Simulation summary

DFT (r2SCAN) predicts that monoclinic Pd₅AuC₂ (C2) (in the NiPd₅C₂ lattice) has an average nearest-neighbor distance of 2.027 Å and an avg. NN distance at the Au site (2 neighbors) of 2.094 Å.